{"compound": "monoclinic hafnium oxide", "space_group": "P2₁/c", "system": "complex formed by a Ti atom occupying a Hf lattice site and F in an interstitial position, lowest-energy structure taken separately for each charge", "method": "r2SCAN", "remark": "the pair may not be bound; the supercell may bias an open shell's anisotropy; not checked against measurements", "∂E^f/∂ε_biax, (001) plane, tensile ε > 0, q = -3, E_F = VBM [meV/%]": -69, "strain derivative of the defect formation energy under uniaxial tension along [100], charge state -3, Fermi level at the VBM [meV/%]": -116}
{"compound": "low quartz (silica)", "system": "complex formed by a C atom occupying a Si lattice site and Cu in an interstitial position, lowest-energy structure taken separately for each charge", "method": "HSE06", "remark": "the supercell may bias an open shell's anisotropy; not checked against measurements", "dE_f/dε for biaxial strain in the (001) plane, tension positive, q = 0 [meV/%]": -186, "rate of change of the formation energy with uniaxial-stress tensile strain along [100], q = 0, lowest value over orientations [meV/%]": -103, "highest slope of formation energy vs. tensile strain among defect orientations, uniaxial stress along [100], charge 0 [meV/%]": -62}
{"compound": "bixbyite In2O3", "space_group": "Ia-3", "system": "Ir on In's site, in its lowest form at each charge", "method": "HSE06", "remark": "the supercell may bias an open shell's anisotropy; not checked against measurements", "minimum dE_f/dε over defect orientations for biaxial tensile strain in the (001) plane, q = +2, E_F at the VBM [meV/%]": 9, "largest (most positive) strain derivative of the formation energy among defect orientations, (001) biaxial tension, charge state +2, Fermi level at the valence band maximum [meV/%]": 51, "rate of change of the formation energy with uniaxial-stress tensile strain along [110], q = +2, Fermi energy at the valence band edge, lowest value over orientations [meV/%]": -7, "formation energy change per unit tensile strain under [110] uniaxial stress, highest value over orientations, q = +2, E_F at the valence band maximum [meV/%]": 37}
{"compound": "monoclinic IGZO (InGaZnO₄)", "space_group": "P2/m", "system": "W atom occupying an In lattice site, cation-ordered phase, lowest-total-energy configuration at each defect charge", "method": "r2SCAN", "remark": "the supercell may bias an open shell's anisotropy; not checked against measurements", "∂E^f/∂ε_biax, (001) plane, tensile ε > 0, q = +2, E_F = VBM [meV/%]": 177, "strain derivative of the defect formation energy under uniaxial tension along [100], charge state +2, Fermi level at the VBM [meV/%]": 34}
{"compound": "corundum (alumina)", "system": "Ir atom occupying an Al lattice site, lowest-energy structure taken separately for each charge", "method": "HSE06", "remark": "the supercell may bias an open shell's anisotropy; not checked against measurements", "∂E^f/∂ε_biax, (001) plane, tensile ε > 0, q = +2, E_F = VBM [meV/%]": -32, "rate of change of the formation energy with uniaxial-stress tensile strain along [100], q = +2, Fermi energy at the valence band edge, lowest value over orientations [meV/%]": -26, "formation energy change per unit tensile strain under [100] uniaxial stress, highest value over orientations, q = +2, E_F at the valence band maximum [meV/%]": 12}
{"compound": "β-silicon nitride", "space_group": "P6₃/m", "system": "complex formed by O in an interstitial position and O in an interstitial position, lowest-energy structure taken separately for each charge", "method": "DD-r²SCAN", "remark": "the supercell may bias an open shell's anisotropy; not checked against measurements", "∂E^f/∂ε_biax, (001) plane, tensile ε > 0, q = -1, E_F = VBM [meV/%]": -324, "rate of change of the formation energy with uniaxial-stress tensile strain along [100], q = -1, Fermi energy at the valence band edge, lowest value over orientations [meV/%]": -157, "formation energy change per unit tensile strain under [100] uniaxial stress, highest value over orientations, q = -1, E_F at the valence band maximum [meV/%]": -39}
{"compound": "baddeleyite (zirconia)", "system": "Ti atom occupying a Zr lattice site, lowest-energy structure taken separately for each charge", "method": "r2SCAN", "remark": "the supercell may bias an open shell's anisotropy; not checked against measurements", "∂E^f/∂ε_biax, (001) plane, tensile ε > 0, q = -1, E_F = VBM [meV/%]": 21, "strain derivative of the defect formation energy under uniaxial tension along [100], charge state -1, Fermi level at the VBM [meV/%]": -32}
{"compound": "monoclinic ordered Hf₀.₅Zr₀.₅O₂", "space_group": "Pc", "system": "complex formed by a W atom occupying a Hf lattice site and a Hf vacancy, ordered alloy, ground-state structure in each charge state", "method": "HSE06", "remark": "the supercell may bias an open shell's anisotropy; not checked against measurements", "∂E^f/∂ε_biax, (001) plane, tensile ε > 0, q = -3, E_F = VBM [meV/%]": -48, "strain derivative of the defect formation energy under uniaxial tension along [100], charge state -3, Fermi level at the VBM [meV/%]": 39}
{"compound": "monoclinic gallium oxide", "system": "Cr atom occupying a Ga lattice site, lowest-energy structure taken separately for each charge", "method": "r2SCAN", "remark": "the supercell may bias an open shell's anisotropy; not checked against measurements", "dE_f/dε for biaxial strain in the (001) plane, tension positive, q = 0 [meV/%]": -3, "slope of defect formation energy vs. axial tensile strain, uniaxial stress in the [100] direction, q = 0 [meV/%]": -1}
{"compound": "cubic magnesium oxide (MgO)", "space_group": "Fm-3m", "system": "Pd atom occupying a Mg lattice site, lowest-energy structure taken separately for each charge", "method": "HSE06", "remark": "the supercell may bias an open shell's anisotropy; not checked against measurements", "minimum dE_f/dε over defect orientations for biaxial tensile strain in the (001) plane, q = +1, E_F at the VBM [meV/%]": -80, "largest (most positive) strain derivative of the formation energy among defect orientations, (001) biaxial tension, charge state +1, Fermi level at the valence band maximum [meV/%]": 15, "rate of change of the formation energy with uniaxial-stress tensile strain along [110], q = +1, Fermi energy at the valence band edge, lowest value over orientations [meV/%]": -38, "formation energy change per unit tensile strain under [110] uniaxial stress, highest value over orientations, q = +1, E_F at the valence band maximum [meV/%]": 7}
{"compound": "tetragonal germanium dioxide", "system": "Zn atom occupying a Ge lattice site, lowest-energy structure taken separately for each charge", "method": "HSEsol", "remark": "the supercell may bias an open shell's anisotropy; not checked against measurements", "∂E^f/∂ε_biax, (001) plane, tensile ε > 0, q = -1, E_F = VBM [meV/%]": -142, "strain derivative of the defect formation energy under uniaxial tension along [100], charge state -1, Fermi level at the VBM [meV/%]": -37}
{"compound": "zircon (ZrSiO₄)", "system": "La atom occupying a Zr lattice site, lowest-energy structure taken separately for each charge", "method": "HSEsol", "remark": "the supercell may bias an open shell's anisotropy; not checked against measurements", "dE_f/dε for biaxial strain in the (001) plane, tension positive, q = 0 [meV/%]": -298, "rate of change of the formation energy with uniaxial-stress tensile strain along [100], q = 0, lowest value over orientations [meV/%]": -157, "highest slope of formation energy vs. tensile strain among defect orientations, uniaxial stress along [100], charge 0 [meV/%]": -125}